Calculated properties

* pristine Rh(111), surface Rh atom (bonded to 9 Rh, and to Cl and W of the adsorbate; 0.1 Å above the adsorbate-free surface's top heavy atom; one of 2 alike) beside the adsorbed product of the step WCl4* → WCl3* + Cl* (earlier: WCl5 dissociates at its bond to Cl), adsorbed at an areal density of 1.01/nm²: r2SCAN ΔSCF on r2SCAN+rVV10 geometries (remark: its lab check passed, but had no case like this; the product may have lower forms) E_B(Rh 3d5/2) (E_F = 0, calibrated to one experimental line) 306.78 eV, Rh 3d5/2 chemical shift referenced to the substrate's own Rh 3d5/2 line -0.44 eV, initial-state component of the Rh 3d5/2 binding energy shift with respect to the substrate line -0.51 eV, core-hole screening contribution to the Rh 3d5/2 BE shift relative to the substrate signal 0.07 eV